{"compound": "indium gallium zinc oxide", "space_group": "P2/m", "system": "vacancy-W pair (Va_Zn–W_In), Ga and Zn ordered in rows, charge +2, spin 1/2, on the In site with 6 O at a mean 2.19 Å, about C1 symmetry, nucleus: In with 6 O at 2.13 to 2.29 Å, 3.27 Å from the atom with the most spin", "method": "DD-PBE0 on HSE06 geometries", "remark": "not fully relaxed", "¹¹⁵In nuclear quadrupole coupling constant [MHz]": 197, "Voronoi spin population of the atom [electrons]": -0.001}
{"compound": "bixbyite In2O3", "space_group": "Ia-3", "system": "interstitial F, charge 0, spin 1/2, about C1 symmetry, nucleus: In with 6 O at 2.12 to 2.27 Å, 2.27 Å from the atom with the most spin", "method": "HSE06", "¹¹⁵In nuclear quadrupole coupling constant [MHz]": 124, "η": 0.67, "Voronoi spin population of the atom [electrons]": -0.004, "integrated s spin density inside the atomic PAW sphere [electrons]": -0.003, "p contribution to the site's PAW-sphere spin magnetisation [electrons]": -0.004}